DFT results

- asymmetric 61.9° grain boundary (1 -5 5)/(-7 -1 1) (Σ17) in L12 Al3Li: PBEsol (remark: not checked against measurements; sensitive to the k-points) specific grain boundary energy 0.44 J m⁻²
- oxygen vacancy (V_O) in amorphous indium gallium zinc oxide with In:Ga:Zn = 1:3:6, site mean: HISS (remark: a learned potential made the glass; not checked against measurements; some of its traps are shallow in r2SCAN, and may ionise in a larger cell) transition level (2+/0) below Ec 0.40 eV, energy of the conduction band minimum relative to the (+2/0) transition level, after any downhill hop at each charge 0.30 eV, ε(+2/0) referenced downward from E_CBM, both charge states constrained to one site 0.55 eV
- quartz (SiO2) in P3221, trigonal, Si-site C (C_Si), charge +1, spin 1/2, about C1 symmetry, nucleus: Si with 4 O at 1.60 to 1.66 Å, 1.66 Å from the atom with the most spin: HSE06 N↑ − N↓ in the atom's Voronoi cell -0.003 electrons, atomic s spin population ρs (PAW sphere) -0.004 electrons, p contribution to the site's PAW-sphere spin magnetisation -0.009 electrons, integrated d spin density inside the atomic PAW sphere 0.003 electrons
- reaction H2* + Br* → HBr* + H* on Al-terminated γ-TiAl(110): rev-vdW-DF2 (remark: this method missed its lab check; only an estimate, as no saddle converged) activation energy relative to the separately adsorbed reactants 1.51 eV
- phosphorus-doped oxide (PSG) with 1 P per 8 Si (Si32P4O74 cell), reaction P=O + HF → P(F)-OH of one molecule with one P=O bond, at one 1.45 Å bond picked for a low product, with the attacked P bonded to 4 O, and the double bond's O to 1 P: r2SCAN+rVV10 (remark: this method missed its lab check on reaction energies; the glass is a bond-switching model) energy of reaction from the separated gas molecule and glass, negative when energetically favored -0.48 eV
- bare Mo(110) surface, Cl atom (bonded to Al, and to 2 Mo of the surface) of intact adsorbed AlCl3, adsorption density 0.89 nm⁻²: r2SCAN+rVV10 (remark: at best metastable, as a reacted form is lower) Cl–Al bond length 2.41 Å, distance from Cl to the nearest surface Mo atom 2.58 Å, distance from Cl to the farthest surface Mo atom bonded to it 2.66 Å, height h above the top non-H atom of the adsorbate-free slab 2.3 Å
- zincite (ZnO), Zn-site As (As_Zn), charge +2, spin 1/2, about C3v symmetry, nucleus: O with 1 As at 1.79 Å and 3 Zn at 2.16 Å, 1.79 Å from the atom with the most spin: HSE06 (remark: this charge is never the stable one) ¹⁷O HFC principal value Aii (lowest in magnitude) -66.4 MHz, ¹⁷O HFC principal value Aii (second largest in magnitude) -66.4 MHz, ¹⁷O principal hyperfine coupling constant (largest in magnitude) -100 MHz, core correction A1c to the ¹⁷O Fermi-contact hyperfine coupling 6.84 MHz
- gaseous cyclo[C(CH2)CHCHCHCH], p = 10 Pa, p(N2) = 100 Pa: unimolecular rate theory on CCSD(T)//PBE0-D3(BJ) (remark: the same calculation in ωB97M-V missed its lab check on main-group rates; faster routes may be missing) log10 of an upper bound on the total one-step unimolecular decomposition rate in s⁻¹ at 100 °C -48.2, log10 of an upper bound on the total one-step unimolecular decomposition rate in s⁻¹ at 200 °C -34.4, log10 of an upper bound on the total one-step unimolecular decomposition rate in s⁻¹ at 300 °C -25.3, log10 of an upper bound on the total one-step unimolecular decomposition rate in s⁻¹ at 400 °C -19.0
- gaseous CH3CN, p = 10 Pa, p(N2) = 100 Pa: unimolecular rate theory on r2SCAN-D4//PBE0-D3(BJ) (remark: the same calculation in ωB97M-V missed its lab check on main-group rates; faster routes may be missing) log10 of an upper bound on the total one-step unimolecular decomposition rate in s⁻¹ at 100 °C -36.8, log10 of an upper bound on the total one-step unimolecular decomposition rate in s⁻¹ at 200 °C -26.0, log10 of an upper bound on the total one-step unimolecular decomposition rate in s⁻¹ at 300 °C -19.0, log10 of an upper bound on the total one-step unimolecular decomposition rate in s⁻¹ at 400 °C -14.2
- gas-phase ion-pair dissociation e⁻ + TaHF2 → TaF2⁺ + H⁻ + e⁻: ωB97M-V//ωB97X-D3(BJ) (remark: not checked against measurements; a ground state's spin is unsure) thermodynamic threshold (T = 0 K) 10.47 eV
- gaseous Ir(PH3)⁺, triplet, cation of: (phosphine)iridium: ωB97M-V//ωB97X-D3(BJ) (remark: the singlet is spin-contaminated, so the true gap is probably about twice this) ΔE(triplet → singlet) excluding zero-point energy 0.24 eV
- ZrO2(-111) (monoclinic, hydroxylated, bridging OH at 4.5 nm⁻²), surface Zr atom (bonded to 7 O; 1.6 Å below the adsorbate-free surface's top heavy atom) beside reacted HCOOH (split into CHO2 (on Zr) and H (on O)), adsorption density 0.75 nm⁻²: HSE06 ΔSCF on r2SCAN+rVV10 geometries (remark: its lab check passed, but had no case like this; other products may be lower; less sure for a transition metal in a compound) XPS chemical shift of Zr 3d5/2 from the substrate component -0.23 eV